First-principles data

H elimination from cyclo[CH₂CH₂CH₂CH₂CH₂CH₂]* to give cyclo[CH₂CH₂CH₂CH₂CH₂CH]* + H* on the Si-terminated (112) face of tetragonal WSi₂ by rev-vdW-DF2 (remark: not checked against measurements) → reaction energy relative to isolated adsorbed species, without coadsorbate interactions -0.85 eV
amorphous In-Ga-Zn oxide (In:Ga:Zn = 1:1:2), Zn atom (bonded to 4 O; 3.88 Å from the defect) at an O vacancy holding one H (charge -1; as H on metal; the missing O was bonded to 1 Ga and 2 Zn; nearest metals Zn at 1.6 Å, Zn at 1.9 Å, Ga at 2.0 Å, Zn at 2.9 Å and Ga at 3.3 Å) by r2SCAN meta-GGA (remark: such values missed their lab check; a learned potential made the glass; it may ionize in a larger cell; metals trap two of the electrons, and in HSE06 such forms are almost never as stable as charge +1) → nuclear quadrupole coupling constant C_Q of ⁶⁷Zn -12.9 MHz, asymmetry parameter η of the electric field gradient tensor 0.75